- LaYO2Te in I4mm, #107, (1 0 0) face, t_film = 6.0 Å: r2SCAN+rVV10 calculated electronic band gap 0.00 eV
- CaGa2Al in Pnma, (001) surface, 16.7 Å film: LDA calculated electronic band gap 0.00 eV
- TiCo4Ge6 in I-42m, #121, (1 0 0) face, t_film = 9.1 Å: PBEsol calculated electronic band gap 0.00 eV
- Cs4MgAsP in R3m, #160: GW (G0W0@r2SCAN) calculated electronic band gap 1.38 eV
- Ba2Zn2O2SeTe in P3m1, #156, (11-20) face, t_film = 10.5 Å: r2SCAN+D3(BJ)-ATM calculated electronic band gap 2.45 eV
- ScSnSbTe4 in Cm: sX-LDA calculated electronic band gap 0.52 eV
- HfTi3Pd2 in P4mm, #99, (1 1 0) face, t_film = 4.4 Å: HSE06 calculated electronic band gap 0.00 eV
- SrPbSn2O6 in I-42m, #121: DD-r2SCANH calculated electronic band gap 3.63 eV
- BaSi2, film, in (010) orientation,, thickness ~8 Å, Ca replacing the outermost Ba atoms: HSE06 calculated electronic band gap 0.00 eV
- Ag2CdSiS3Se in Cm, (010) surface, 7.8 Å film: MS0 calculated electronic band gap 1.94 eV
- Hf3Fe2Cu in P4/mmm, (110) surface, 6.6 Å film: r2SCAN+rVV10 calculated electronic band gap 0.00 eV
- WReS3Se in Cm, #8, 2D slab, layer count 1: HISS+SOC calculated electronic band gap 0.00 eV